DFT results

r2SCAN run on amorphous BaTiO3 on InP (remark: a learned potential made the glass; this method failed its lab check) finished: insulator density = 4.274 g cm⁻³, insulator ε∞ = 3.422
r2SCAN+rVV10 run on film of cubic LaPb₃(110) on hexagonal SrAg₅(0001) finished: ideal work of separation (W_sep) = 1.53 J m⁻², shortest nearest-neighbour distance across the interface = 2.84 angstrom, contact potential difference V_CPD = -0.40 eV
r2SCAN with HSE06 band edges run on HfNb on amorphous HfO2 (remark: a learned potential made the glass; doubtful) finished: p-SBH = 4.30 eV
r2SCAN with HSE06 band edges run on interface between Ir and AlGaAs₂(001) (remark: this method failed a lab check: a barrier's change between two contacts on one III–V crystal; this method failed a lab check: a barrier's change between two nitrides or other such compounds on Si or Ge) finished: n-SBH = 1.00 eV, p-SBH = 0.74 eV
r2SCAN+rVV10 run on P63/mmc V2AlC(10-10) on Pm-3m MgAg(110) finished: ideal work of separation (W_sep) = 1.70 J m⁻², shortest nearest-neighbour distance across the interface = 2.31 angstrom, contact potential difference V_CPD = 0.21 eV
r2SCAN+rVV10 run on C40-type TaSi₂(112̄1) covered by TiN(001) finished: separation work = 2.06 J m⁻², W_adh (upper limit 2 × metal surface energy) = 2.06 J m⁻², wetting angle θ = 81 degrees, vertical distance across the interface = 2.05 angstrom
r2SCAN+rVV10 run on Sn-terminated orthorhombic perovskite-type SrSnO₃(010) covered by CuZn(110) (remark: this method failed a lab check: a work of adhesion's change between two substrates) finished: separation work = 1.53 J m⁻², W_adh (upper limit 2 × metal surface energy) = 1.53 J m⁻², wetting angle θ = 93 degrees
r2SCAN+rVV10 with HSE06 band edges run on 1L-HfS₂/1L-SiH (remark: this method failed a lab check: barrier for holes) finished: valence band offset of SiH with respect to HfS₂ = 1.352 eV
r2SCAN+rVV10 with HSE06 band edges run on hexagonal Hf(101̄0) deposited on monoclinic Bi₂In₄S₉(100) (remark: this method failed a lab check: a barrier's change between two metals on one substrate) finished: n-SBH = -0.08 eV, p-SBH = 2.38 eV
r2SCAN+rVV10 run on Fm-3m CaF2(111) on I41/amd Mo2N(101) (remark: this method missed its lab check) finished: out-of-plane electronic dielectric constant of the film = 2.21
r2SCAN+rVV10 with HSE06 band edges run on rhombohedral KErTe₂(0001)/InSe(0001) (P6̄m2) heterojunction (remark: 4f levels left out) finished: valence band offset of KErTe₂ with respect to InSe = 1.51 eV, conduction band offset of KErTe₂ with respect to InSe = 2.06 eV
r2SCAN run on interface between Cu₂As and 6H-SiC(0001) finished: interfacial energy γ = 1.54 J m⁻²